DFT results

Within SOGGA, a neutral Zn antisite on the Co site (site 1 of 2) in ZnCo2Y (space group R3m) (simulation box of 32 atoms) is found to have a DOS near E_F (about ±0.4 eV) of 0.944 states/eV per atom, a spin polarisation in the vicinity of the Fermi level of -28.34 %, a total magnetization of the cell of 16.61 Bohr magnetons and a maximum local spin moment of 1.321 Bohr magnetons.
Within DFT-PBEsol, a (1 1 0)-oriented surface of Zn2AuTi (space group Fm-3m) (slab thickness = 6.6 Å) is found to have a DOS near E_F (about ±0.2 eV) of 0.757 states/eV per atom.
Within DFT-r2SCAN, a (0 1 0)-oriented surface of Cd2MgSSe2 (space group Cmc21) (slab thickness = 3.6 Å) is found to have an ionization potential (IP) of 6.09 eV.
Within DFT-PBEsol, V substituting for Ni in Ni2In3 (space group P-3m1) (1 in 12) is found to have a DOS near E_F (about ±0.4 eV) of 0.432 states/eV per atom, a spin polarisation in the vicinity of the Fermi level of 6.10 % and a maximum local spin moment of 1.885 Bohr magnetons.
A (1 1 0)-oriented surface of Pd3Ta2 (space group I4/mmm) (slab thickness = 6.0 Å) was studied in DFT-HSE06, where its WF equals 4.31 eV.
Within DFT (LDA), Al substituting for Se (site 2 of 2) in γ-gallium selenide (substituted fraction x = 1/14) (remark: doubtful: it includes the strain energy of another functional's geometry) is found to have a ΔE_sub of 3.38 eV.
The (010) surface of Y4SnTe4 (space group C2/m) (8.6 Å film) was studied in SCAN+rVV10 (remark: doubtful: it includes the strain energy of another functional's geometry), where its surface energy γ equals 0.89 J/m².
Within DFT-r2SCAN, Ru6NbTa2Ti3 (space group I4mm) is found to have an a-axis lattice constant of 4.399 Å and a cell length c of 18.71 Å.
Within DFT-HSE06, a neutral O interstitial in Pd6Cu2Ge (space group P-62m) (27-atom cell) is found to have a DOS near E_F (about ±0.4 eV) of 0.329 states/eV per atom.
The neutral Fe vacancy in PtCo2Fe (space group P4/mmm) (32-atom cell, chemical potentials of the pure elements) was studied in r2SCAN+rVV10, where its E_f equals 2.12 eV.
A neutral C self-interstitial in Sc8C3O (space group R-3m) (48-atom cell, chemical potentials of the pure elements) was studied in DFT-r2SCAN, where its E_f equals -1.95 eV.
The neutral Ga vacancy in Al2GaSc2N5 (space group Imm2) (simulation box of 50 atoms) was studied in r2SCAN+D3(BJ)-ATM, where its calculated max. energy gap near E_F equals 1.227 eV and its calculated HOMO-LUMO gap equals 0.467 eV.
HfSrPbS4 (space group Cmmm) was studied in PET-OMat-S (machine-learned potential), where its highest Γ-point phonon frequency of the simulation cell equals 470.2 cm⁻¹.
Within DFT-PBEsol, SnGe2SSe2 (space group P1) is found to have an a-axis lattice constant of 3.959 Å, a b-axis lattice constant of 8.078 Å and a cell length c of 8.905 Å.
Within DFT-r2SCAN, a (100)-oriented slab of scandium nickel borocarbide (ScNi2B2C) (~8 Å thick, indexed on the ordered crystal's axes, outermost Ni replaced by Co) is found to have a WF of 4.52 eV.
Within HISS, Ga3Pt4CaSr2 (space group P-4m2) is found to have a DOS near E_F (about ±0.4 eV) of 0.383 states/eV per atom.